We ran r²SCAN on BeBr6Pt(3 1 0) surface in C2221, No. 20 (remark: perhaps lowered by a distortion) and found that its surface energy is 0.02 J m-2.
When the (010) surface of InO(OH) in Pmn21 is calculated with r2SCAN+rVV10 (remark: about 1.2 eV more on a face of like energy), the ionisation potential from a semi-local functional is 5.56 eV and the electron affinity at the semilocal level is 2.89 eV.
When BiMg3N in Pm-3m, No. 221 is calculated with HSE, the calculated VBM–CBM gap is 1.28 eV.
We ran r2SCAN+U on FeNaNd2O6 in P21/c, No. 14 and found that its volume is 12.2 Å3/atom.
When As12Ge31 in R32, No. 155 is calculated with r²SCAN, the mass density is 4.57 g/cc, the E_hull (compound itself excluded from the hull) is 64 meV atom⁻¹ and the E_coh per atom is 3.57 eV/atom.
When thallium(I) orthovanadate (Tl3VO4) in P63, No. 173 is calculated with r²SCAN, the ε_elec from r2SCAN is 5.15.
We ran r2SCAN+rVV10 on NaAlTe2 in Pna21 and found that its formation enthalpy is -0.79 eV/atom.
We ran r²SCAN on BaMg2N6SrTa2 in Pmmn, No. 59 and found that its total magnetic moment per atom is 0.00 μB per atom.